At the AFQMC level, K3HF2 in P-3m1, trigonal shows a cohesive energy of 3.154 eV/atom.
At the r2SCAN level, MgBeSe2 in Cm, monoclinic shows a lattice constant a of 12.91 Å, a lattice constant b of 3.875 Å, a lattice constant c of 6.926 Å, a density of 3.712 g/cm³, a mean distance to the nearest neighbour of 2.325 Å and a β of the conventional cell of 99.02 °.
At the TASK level, Ba2RhVO6 in Fm-3m, cubic (remark: doubtful) shows a hole mass (harmonic mean over directions) of 2.151 m_e.
At the r2SCAN level, Sn7C in Pmm2, orthorhombic (remark: without LO-TO splitting) shows a highest zone-center phonon frequency of 498 cm⁻¹.
At the HSE06 level, SnGeO4 in Cmmm shows a theoretical smallest direct gap of 3.058 eV.
At the r2SCAN level, CaPdPtGa2 in I-4m2, tetragonal shows a resistivity from phonons at 300 K (in the basal plane) of 24.32 μΩ cm, a resistivity from phonons at 300 K (along c) of 19.36 μΩ cm, an electron-phonon coupling constant λ of 0.447 and an electrons' mean free path at 300 K of 7.267 nm.
According to PBEsol, Sr3Ta2O8 in R-3m, rhombohedral (remark: doubtful: the cell is unstable against strain in DFT) has an elastic constant C11 of 104.8 GPa, an elastic constant C12 of 47.54 GPa, an elastic constant C13 of 74.56 GPa, an elastic constant C33 of 223.6 GPa and an elastic constant C44 of -16.39 GPa.
At the r2SCAN level, In3Al2N2P3 in R3m, rhombohedral (uniaxially strained by +2.4% along [1-100], zero transverse strain) shows a mean distance to the nearest neighbour of 2.226 Å, a shortest distance from Al to its first shell of neighbours of 1.874 Å and a longest distance from Al to its first shell of neighbours of 2.367 Å.
According to PET-OMat-S (machine-learned potential), YScAu2Ge2 in P3m1 has a formation energy of -0.79 eV per atom.
According to PBEsol, 2H-Si0.5Ge0.5 ([11-20], [0001] shear strain component = +3.6%) has a theoretical smallest direct gap of 0.333 eV.
At the PBEsol level, ordered In2Si0.5Ge1.5O7 in P1, triclinic shows a static dielectric constant of 13.7.
At the G0W0+BSE level, Rb2LiAsF6 in Fm-3m, cubic shows a binding energy of the lowest direct exciton of 1.794 eV, an energy of the lowest bright exciton of 5.891 eV and a refractive index at 589 nm with excitons of 1.608.
At the PBEsol level, NaAuSrSe2 in P2/c, monoclinic shows a static dielectric constant of 11.1.
According to PBEsol, Ba2SrCaC4O12 in Pm has a formation energy of -2.35 eV per atom.
At the mBEEF level, Y2PtCu in Fm-3m, cubic shows a density of states within about 0.2 eV of the Fermi level of 0.597 states/eV per atom and a mean Fermi velocity of 5.725 10⁵ m/s.
According to PBEsol, TiHfAu in P-3m1, trigonal (at the lattice parameters of TiNbAu) has a density of states within about 0.2 eV of the Fermi level of 1.053 states/eV per atom, a Drude plasma energy (mean over directions) of 3.399 eV, a Drude plasma energy (in the basal plane) of 3.213 eV, a Drude plasma energy (along c) of 3.742 eV, a resistivity times mean free path, ρλ (mean over directions) of 12.02 10⁻¹⁶ Ω m² and a resistivity times mean free path, ρλ (in the basal plane) of 13.36 10⁻¹⁶ Ω m².
According to HSE06, NaK2Cl3 in I4/mmm, tetragonal has a theoretical band gap of 6.31 eV.
At the rev-vdW-DF2 level, CH2N4 in P1, triclinic shows a volume of 10.4 Å³ per atom.
According to MACE-MPA-0 (machine-learned potential), Mg2Zr3Cu in P4/mmm, tetragonal has a formation energy of 0.02 eV per atom.
According to r2SCAN, SrNiCl6 in R-3m, rhombohedral has a density of 3.059 g/cm³, a mean distance to the nearest neighbour of 2.327 Å, a lattice constant c of 7.365 Å and a mean distance from the Cl site to its first shell of neighbours of 2.231 Å.
According to r2SCAN, CoNbVO6 in P1, triclinic has a net magnetic moment of 0.33 μB per atom.
According to PBEsol+DMFT, CoNi2Cu in P4/mmm, tetragonal has a largest lasting moment of a d shell in the paramagnet of 1.123 μB, a largest instantaneous moment of a d shell of 1.695 μB and a mass enhancement of the quasiparticles of 2.512.
At the LDA+U level, LuSBr in Pmmn, orthorhombic (at the lattice parameters of TbSBr) shows a theoretical band gap of 2.67 eV.
At the SCAN+rVV10 level, Mg2CdO3 in Immm, orthorhombic shows a volume of 10.6 Å³ per atom.
According to PET-OMAD-S (machine-learned potential), L1₁-ordered PtCu (+1.5% (11-20) biaxial strain) has a lowest optical phonon at the zone centre (negative if imaginary) of 99.36 cm⁻¹.
According to r²SCAN+D3(BJ)-ATM, ordered Cd0.25Zn0.75O in R3m, rhombohedral has a mean electron effective mass of 0.13 electron masses.
According to PET-OMat-S (machine-learned potential), Co3PtSi4 in R3, rhombohedral has a volume of 11.8 Å³ per atom.
According to LDA, ordered CsAgSe0.5Te0.5 in P4mm, tetragonal has a theoretical smallest direct gap of 0.798 eV.
At the LDA level, YInCO in P6_3mc, hexagonal shows a hole mass (harmonic mean over directions) of 0.506 m_e.
At the PBEsol level, Na3Sr3P2Sb in P-62m, hexagonal shows a bulk modulus of 37 GPa.
At the HSEsol level, ordered ZnS0.5Se0.5 in Pmm2, orthorhombic shows a theoretical band gap of 2.62 eV.
At the WC level, Ba2ZnAs2 in Ibam shows a formation energy of -0.96 eV per atom.